r2SCAN predicts that Ca8SeSTe6 (Pmm2) has a direction-averaged hole mass m$_h$ (harmonic mean) of 0.405 m_0 and a maximum zone-centre phonon frequency ω$_{max}$ of the modelled cell of 245.2 cm^-1.

PET-OMat-S+D3(BJ) (machine-learned potential) gives Bi$_3$SbSe$_2$Te$_4$ (R3m) (-1.5% uniaxial strain along [1-100]) (remark: without LO-TO splitting) a top zone-centre optical mode of 171 cm^-1.

optB88-vdW predicts that AlZr$_4$ (I4/m) has an E$_{form}$ of -0.19 eV atom⁻¹.

PBEsol predicts that ordered In$_{2.5}$Ga$_{0.5}$S$_4$ (I-4) (at 4 GPa) (remark: without LO-TO splitting) has a top zone-centre optical mode of 308 cm^-1.

HSE06 gives Al$_3$Co$_3$VNb$_2$Li$_3$ (Imm2) a calculated band gap of 0.92 eV.

r2SCAN gives WO$_3$ (Pm-3m) (+6.75% shear strain between [001] and [110]) a calculated band gap of 0.89 eV. In experiments on WO3 (P21/c), the band gap is 2.7 eV (n-type).

r2SCAN gives TiZrCl$_4$F$_2$ (I4/mmm) a DOS within ~0.4 eV of E$_F$ of 0.376 states/eV per atom, a spin polarisation in the vicinity of the Fermi level of 77.00 %, a maximum zone-centre phonon frequency ω$_{max}$ of the modelled cell of 494.5 cm^-1 and a highest spin moment of any atom of 1.215 μB.

AM05 gives SnLu$_4$N$_2$S (P-6m2) a cell volume per atom of 17.3 Å3/atom.

evGW@r2SCAN predicts that AgLi$_3$Cl$_4$ (R3m) (+1% biaxial strain in the (0001) plane) has a calculated E$_g$^dir of 5.990 eV.

r2SCAN predicts that Ta2W2Ti (I4mm) has a DOS within ~0.2 eV of E$_F$ of 1.181 states/eV per atom, a polarization-averaged intraband plasma energy of 6.026 eV, a free-carrier plasma energy in the ab plane of 6.620 eV, a c-axis unscreened plasma energy of 4.611 eV, a ρ$_{0λ}$ averaged over transport directions of 6.092 10⁻¹⁶ Ω m² and a basal-plane ρλ of 5.039 10⁻¹⁶ Ω m².

PET-OMat-S (machine-learned potential) predicts that Cd2SnGeAs4 (I-4) has an average lattice thermal conductivity at 300 K of 5.429 W/(m·K), a phonon thermal conductivity perpendicular to the c-axis at 300 K of 5.610 W/(m·K), a lattice thermal conductivity κ$_L$ along c at 300 K of 5.069 W/(m·K) and an average κ$_L$ at 300 K (isotopically pure) of 5.491 W/(m·K).

PBEsol predicts that PbV$_2$ (I4/mmm) has a DOS within ~0.2 eV of E$_F$ of 0.684 states/eV per atom, a mean Fermi velocity ⟨v$_F$⟩ of 2.998 10⁵ m/s, a Voigt–Reuss–Hill shear modulus of 69.76 GPa, a Young's modulus (Voigt–Reuss–Hill average) of 179.9 GPa, a stiffness matrix element C11 of 234.6 GPa and a stiffness matrix element C12 of 120.1 GPa.